[HSE06 (partly with r2SCAN force constants) + T-matrix and Boltzmann transport] 4H-SiC [P63mc], Cr on C's site, 4H polytype, quasi-cubic (k) C site, neutral, 2 unpaired electrons, Cr relaxed off the site, like an interstitial beside a vacancy, 1e20 defects/cm³ (remark: the same calculation in r2SCAN missed its lab check; leaves out scattering by the defect's spin or reorientation; from a small supercell, whose images affect the defect strongly): mean phonon-defect scattering rate at 2 THz (force-constant perturbation only) = 0.52 ns⁻¹, mean phonon-defect scattering rate at 3 THz (force-constant perturbation only) = 3.2 ns⁻¹, mean phonon-defect scattering rate at 4 THz (force-constant perturbation only) = 14 ns⁻¹, mean phonon-defect scattering rate at 6 THz (force-constant perturbation only) = 190 ns⁻¹, mean phonon-defect scattering rate at 8 THz (force-constant perturbation only) = 190 ns⁻¹, mean phonon-defect scattering rate at 12 THz (force-constant perturbation only) = 170 ns⁻¹
[PBEsol (partly with r2SCAN force constants) + T-matrix and Boltzmann transport] β-gallium sesquioxide [C2/m, no. 12], Ba-for-Ga substitution (BaGa), tetrahedrally coordinated Ga site, charge state -1, free-carrier scattering neglected, defect concentration 1 × 10²⁰ cm⁻³ (remark: the same calculation in r2SCAN missed its lab check on dopants that give free carriers; the defect's scattering is probably a little low; the longest shear waves are probably too slow): mean phonon-defect scattering rate at 1 THz (force-constant perturbation only) = 3.9 ns⁻¹
[HSE06 (partly with r2SCAN force constants) + T-matrix and Boltzmann transport] beta-trisilicon tetranitride [P6_3/m, no. 176], B-for-Si substitution (BSi), 1 × 10²⁰ cm⁻³ neutral defects, each with 1 unpaired spin (remark: the same calculation in r2SCAN missed its lab check; leaves out scattering by the defect's spin or reorientation; this method makes the pure crystal's conductivity far too high): mean phonon-defect scattering rate at 2 THz (force-constant perturbation only) = 0.12 ns⁻¹, mean phonon-defect scattering rate at 3 THz (force-constant perturbation only) = 0.96 ns⁻¹, mean phonon-defect scattering rate at 4 THz (force-constant perturbation only) = 2.3 ns⁻¹, mean phonon-defect scattering rate at 6 THz (force-constant perturbation only) = 50 ns⁻¹, mean phonon-defect scattering rate at 8 THz (force-constant perturbation only) = 81 ns⁻¹, mean phonon-defect scattering rate at 12 THz (force-constant perturbation only) = 76 ns⁻¹
[r2SCAN + T-matrix and Boltzmann transport] cubic boron monoarsenide, W interstitial defect (W_i), with 1 × 10²⁰ cm⁻³ of charge-neutral defects (remark: this method missed its lab check; rough, as a distortion around the defect is nearly unstable): mean phonon-defect scattering rate at 1.5 THz (force-constant perturbation only) = 2.6 ns⁻¹, mean phonon-defect scattering rate at 2 THz (force-constant perturbation only) = 13 ns⁻¹, mean phonon-defect scattering rate at 3 THz (force-constant perturbation only) = 440 ns⁻¹, mean phonon-defect scattering rate at 4 THz (force-constant perturbation only) = 94 ns⁻¹, mean phonon-defect scattering rate at 6 THz (force-constant perturbation only) = 140 ns⁻¹, mean phonon-defect scattering rate at 8 THz (force-constant perturbation only) = 140 ns⁻¹
[r2SCAN + T-matrix and Boltzmann transport] elemental silicon, S at a substitutional site (SSi), with 1 × 10²⁰ cm⁻³ of charge-neutral defects (remark: this method missed its lab check; rough, as its electronic state depends on the k-points; sensitive to a small gap between the defect's levels): mean phonon-defect scattering rate at 1 THz (force-constant perturbation only) = 1.4 ns⁻¹, mean phonon-defect scattering rate at 1.5 THz (force-constant perturbation only) = 11 ns⁻¹, mean phonon-defect scattering rate at 2 THz (force-constant perturbation only) = 70 ns⁻¹, mean phonon-defect scattering rate at 3 THz (force-constant perturbation only) = 240 ns⁻¹, mean phonon-defect scattering rate at 4 THz (force-constant perturbation only) = 120 ns⁻¹, mean phonon-defect scattering rate at 6 THz (force-constant perturbation only) = 120 ns⁻¹
[HSE06 (partly with r2SCAN force constants) + T-matrix and Boltzmann transport] baddeleyite-type hafnium(IV) oxide, As interstitial defect (As_i), q = +3, defect density 1×10²⁰ cm⁻³, without phonon-carrier scattering (remark: the same calculation in r2SCAN missed its lab check on dopants that give free carriers; the defect's scattering is probably a little low; the host's anharmonic force constants fit less well than usual): mean phonon-defect scattering rate at 1.5 THz (force-constant perturbation only) = 7.1 ns⁻¹, mean phonon-defect scattering rate at 2 THz (force-constant perturbation only) = 30 ns⁻¹, mean phonon-defect scattering rate at 3 THz (force-constant perturbation only) = 120 ns⁻¹, mean phonon-defect scattering rate at 4 THz (force-constant perturbation only) = 150 ns⁻¹, mean phonon-defect scattering rate at 6 THz (force-constant perturbation only) = 170 ns⁻¹, mean phonon-defect scattering rate at 8 THz (force-constant perturbation only) = 200 ns⁻¹
[HSE06 (partly with r2SCAN force constants) + T-matrix and Boltzmann transport] IGZO [R3m, no. 160], Sb-for-Zn substitution (SbZn), ordered approximant, net defect charge +1 e, 1×10²⁶ defects/m³, e-ph scattering omitted (remark: the same calculation in r2SCAN missed its lab check on dopants that give free carriers; the defect's scattering is probably a little low; the real, disordered material conducts heat much less well): mean phonon-defect scattering rate at 0.5 THz (force-constant perturbation only) = 0.84 ns⁻¹, mean phonon-defect scattering rate at 1 THz (force-constant perturbation only) = 24 ns⁻¹
[PBEsol (partly with r2SCAN force constants) + T-matrix and Boltzmann transport] bixbyite In2O3 [Ia-3], La on In's site, C2-symmetric In site, charge +2, no free-carrier scattering, 1e20 defects/cm³ (remark: the same calculation in r2SCAN missed its lab check on dopants that give free carriers; the defect's scattering is probably a little low; rough, as an atom is too loosely held to be harmonic): mean phonon-defect scattering rate at 0.5 THz (force-constant perturbation only) = 1.2 ns⁻¹, mean phonon-defect scattering rate at 1 THz (force-constant perturbation only) = 40 ns⁻¹, mean phonon-defect scattering rate at 1.5 THz (force-constant perturbation only) = 150 ns⁻¹, mean phonon-defect scattering rate at 2 THz (force-constant perturbation only) = 94 ns⁻¹, mean phonon-defect scattering rate at 3 THz (force-constant perturbation only) = 110 ns⁻¹, mean phonon-defect scattering rate at 4 THz (force-constant perturbation only) = 93 ns⁻¹
[r2SCAN + T-matrix and Boltzmann transport] cubic diamond (carbon), Na interstitial defect (Na_i), q = -1, defect density 1×10²⁰ cm⁻³, without phonon-carrier scattering (remark: this method missed its lab check on dopants that give free carriers): mean phonon-defect scattering rate at 4 THz (force-constant perturbation only) = 1.6 ns⁻¹, mean phonon-defect scattering rate at 6 THz (force-constant perturbation only) = 11 ns⁻¹, mean phonon-defect scattering rate at 8 THz (force-constant perturbation only) = 48 ns⁻¹, mean phonon-defect scattering rate at 12 THz (force-constant perturbation only) = 240 ns⁻¹, mean phonon-defect scattering rate at 16 THz (force-constant perturbation only) = 250 ns⁻¹, mean phonon-defect scattering rate at 24 THz (force-constant perturbation only) = 220 ns⁻¹
[HSE06 (partly with r2SCAN force constants) + T-matrix and Boltzmann transport] c-boron nitride, Ti interstitial defect (Ti_i), with 1 × 10²⁰ cm⁻³ of charge-neutral defects (remark: the same calculation in r2SCAN missed its lab check; from a small supercell, whose images affect the defect strongly): mean phonon-defect scattering rate at 3 THz (force-constant perturbation only) = 0.37 ns⁻¹, mean phonon-defect scattering rate at 4 THz (force-constant perturbation only) = 1.2 ns⁻¹, mean phonon-defect scattering rate at 6 THz (force-constant perturbation only) = 7.2 ns⁻¹, mean phonon-defect scattering rate at 8 THz (force-constant perturbation only) = 28 ns⁻¹, mean phonon-defect scattering rate at 12 THz (force-constant perturbation only) = 210 ns⁻¹, mean phonon-defect scattering rate at 16 THz (force-constant perturbation only) = 240 ns⁻¹
[r2SCAN + T-matrix and Boltzmann transport] aluminium arsenide, P interstitial defect (P_i), q = -1, defect density 1×10²⁰ cm⁻³, without phonon-carrier scattering (remark: this method missed its lab check on dopants that give free carriers; the defect's scattering is probably a little low): mean phonon-defect scattering rate at 0.5 THz (force-constant perturbation only) = 0.059 ns⁻¹, mean phonon-defect scattering rate at 1 THz (force-constant perturbation only) = 1.2 ns⁻¹, mean phonon-defect scattering rate at 1.5 THz (force-constant perturbation only) = 9.6 ns⁻¹, mean phonon-defect scattering rate at 2 THz (force-constant perturbation only) = 63 ns⁻¹, mean phonon-defect scattering rate at 3 THz (force-constant perturbation only) = 84 ns⁻¹, mean phonon-defect scattering rate at 4 THz (force-constant perturbation only) = 71 ns⁻¹